Computed values

[DFT-PBEsol] trigonal LaHfPd₂Ga₂ (P3̄m1, No. 164): phonon-limited resistivity at 300 K = 78 μΩ cm
[DFT (LDA)] Cs2NbF4 (I4/mmm): density of states within about 0.2 eV of the Fermi level = 0.685 states/eV per atom
[HISS] η-Ti₃N₂: lowest optical phonon at the zone centre (negative if imaginary) = 177.9 cm⁻¹
[DFT-r2SCAN] orthorhombic W₂NbC₂Si (Amm2, No. 38): formation energy = -0.1 eV per atom
[DFT-PBEsol] orthorhombic CsNaLi₄AsP (Pmm2, No. 25): formation energy = -0.5 eV per atom
[rVV10] Pb3Zn3TeSe5 (Cm): mean distance from Se to its 3 nearest neighbours = 2.595 Å, mean distance from Te to its 3 nearest neighbours = 3.006 Å
[rVV10] PtNO2F6 (Cmmm): volume = 13 Å³ per atom
[DFT-PBEsol] rhombohedral HfRu₂Al (R3̄m, No. 166): formation energy = -0.7 eV per atom
[Stillinger-Weber (force field)] orthorhombic ordered HgS₀.₂₅Te₀.₇₅ (Amm2, No. 38): shear modulus (Hill average) = 15.60 GPa, Young's modulus (Hill average) = 42.15 GPa, Poisson's ratio (Hill average) = 0.351, longitudinal speed of sound in a polycrystal = 2.900 km/s, transverse speed of sound in a polycrystal = 1.391 km/s, elastic Debye temperature = 147.7 K
[r2SCAN+SOC] rhombohedral SnSi₃CGe₃ (R3m, No. 160): volume = 20 Å³ per atom
[HSE06+BSE] rhombohedral Sr₂TeBr₂ (R3̄m, No. 166): binding energy of the lowest direct exciton = 0.441 eV, energy of the lowest bright exciton = 3.499 eV, refractive index at 589 nm with excitons = 2.211
[DFT (LDA)] B1 strontia, +0.5% axial strain in the [110] direction: energy relative to the unstrained cell = 0.165 meV/atom, uniaxial stress, positive in tension = 0.745 GPa
[DFT-r2SCAN] monoclinic magnesium metagermanate (MgGeO₃) (C2/m, No. 12) (remark: doubtful): hole mass (harmonic mean over directions) = 2.947 m_e
[vdW-DF2] Ti2Au3 (P4/nmm): volume = 19 Å³ per atom
[DFT-PBEsol] tetragonal Sc₃Ir₂Ga (P4/mmm, No. 123): calculated band gap = 0.0 eV
[DFT-r2SCAN] monoclinic Na₂TlInCl₄ (P2/m, No. 10), with the lattice vectors of Na₂TlInBr₄: lowest optical phonon at the zone centre (negative if imaginary) = -36.14 cm⁻¹, mean electronic relative permittivity = 3.127, long-wavelength refractive index (mean over directions) = 1.768